First-principles data

crystal; symmetry; system; method; remark; result
Ag3AsO4; P-43n, No. 218; Hg(Ag) defect, 8.33% Hg; DFT-PBEsol; -; DOS near EF (about ±0.4 eV) 0.070 states/eV per atom
Ca6Al2O; C2/m, No. 12; -; DFT-r2SCAN; -; "lattice parameter along the a axis 11.91 Å; lattice constant b 7.078 Å; cell length c 7.110 Å"
CsRbCd2Sb2; C2/m; -; DFT-r2SCAN; -; calculated band gap 0.52 eV
zircon (ZrSiO4); -; Be(Si) defect, 25% Be; DFT-r2SCAN; -; "net magnetic moment of the simulation cell (spin only) 2 Bohr magnetons; highest spin moment of any atom 0.353 Bohr magnetons"
Sr2Sn; Pnma; (001) surface, 15.0 Å film; DFT-r2SCAN; -; electron affinity (EA) 2.24 eV
ZrRh3Zn2; P-3m1, No. 164; (10-10) surface plane, 7.5 Å film; DFT-HSE06; doubtful: it includes the strain energy of another functional's geometry; E_surf 2.12 J m⁻²
In2Ga2N3As; P3m1; Sn substituting for As, 1 in 4; DFT-r2SCAN; -; "lattice parameter along the a axis 3.545 Å; cell length c 11.98 Å; average bond length at the dopant site (4 nearest neighbors) 2.591 Å; relative change in mean atomic volume 1.429 %"
SrMgAg; -; (100) surface slab, about 8 Å thick (on the ordered crystal's own axes), with Cu for the outermost Ag; DFT-PBEsol; -; "mean nearest-neighbour (NN) spacing 2.834 Å; height difference Δz between the highest and lowest atoms 6.113 Å; distance from a substituent to the closest unsubstituted atom of the slab 2.527 Å"
Hf2TiNbSi8; C222, No. 21; Ta(Hf) defect, 1 in 8; DFT-r2SCAN; -; substitution energy E_sub 0.04 eV
beta-MoSi2; P6222; Se substituting for Mo, 1 in 9; DFT-r2SCAN; -; "lattice parameter along the a axis 4.659 Å; cell length c 6.562 Å; relative change in mean atomic volume 2.828 %"
La8Al2Sb2SeS3; C2/m, No. 12; -; DFT-HSE06; -; "DOS near EF (about ±0.4 eV) 0.380 states/eV per atom; mixing enthalpy with respect to P2/m La4AlSbSe2 and P2/m La4AlSbS2 1.130 meV per atom"
CuIn; C2/m, No. 12; Pb(In) defect (next to 6 Cu and 6 In), 1 in 15; DFT-HSE06; -; substitution energy E_sub 0.78 eV
InAl3As2P2; Pmm2, No. 25; -; vdW-DF3-opt2; -; mixing enthalpy with respect to Pmm2 InAl3As4 and Pmm2 InAl3P4 8.549 meV per atom
Mo3PtSeS3Te4; R3m; -; PBEsol+DMFT; -; calculated band gap 0.00 eV
BaMg2Au; R3m, No. 160; (11-20) surface plane, 4.8 Å film; DFT-r2SCAN; -; work function Φ 2.55 eV
K2MnH6; Fm-3m, No. 225; (110) surface plane, 11.4 Å film; DFT-r2SCAN; -; calculated band gap 3.18 eV
Zr4CuAs; P4/mcc, No. 124; (101) surface plane, 4.1 Å film; N12; -; work function Φ 3.32 eV
SnBiSbTe4; P2/m; -; DFT-HSE06; -; "calculated Eg^dir 0.657 eV; hole eff. mass (directional harmonic avg.) 0.147 m_e"
TaV2MoO6; P1, No. 1; N(O) defect (site 2 of 2), 1 in 18; r²SCAN+D3(BJ)-ATM; doubtful; "net magnetic moment of the simulation cell (spin only) 8 Bohr magnetons; highest spin moment of any atom 2.096 Bohr magnetons"
Hf3ZrSe8; P1; -; PET-OMAD-S (machine-learned potential); -; cell volume per atom 22.2 Å3/atom
PbSn5SeS5; P1, No. 1; -; DFT (LDA); doubtful: it includes the strain energy of another functional's geometry; mixing enthalpy with respect to C2/m PbSn5Se6 and C2/m PbSn5S6 3.103 meV per atom
PbSn2Se2Te; P3m1, No. 156; (11-20) surface plane, 8.6 Å film; HISS+SOC; -; electron affinity (EA) 3.73 eV
LaPdZnGe2; I-4m2; (100) surface, 6.3 Å film; MS-PBEl; -; calculated band gap 0.00 eV
Sc2InN3; P2/m, No. 10; neutral V(In) defect, 24-atom cell; revM06; doubtful: the moment doesn't fit the electron count, so bands are partly filled on this k-mesh; "calculated widest DOS gap near the Fermi level EF 0.720 eV; calculated HOMO-LUMO gap 0.000 eV; net magnetic moment of the simulation cell (spin only) 1.5 Bohr magnetons; highest spin moment of any atom 0.447 Bohr magnetons"